Calculations on Y2CoRhB2N2 [P-4m2] with DFT (r2SCAN) yield a μ_Co of 0.20 μB.
Calculations on antiperovskite manganese copper nitride with DFT (r2SCAN) yield a μ_Mn of 3.18 μB, a μ_Cu of 0.05 μB and a μ_N of -0.06 μB. In experiments on Mn3CuN (tetragonal, P4/mmm), the ordered moment is 1.12 μB (for Mn, Mn III site, approximate).
Calculations on CrMnSi2 [P21] with DFT (r2SCAN) yield a μ_Cr of 1.28 μB and a μ_Mn of 1.81 μB.
With DFT (r2SCAN), we obtain for Sc<sub>3</sub>ZrNi [C2/m, monoclinic] a μ_Ni of 0.08 μB.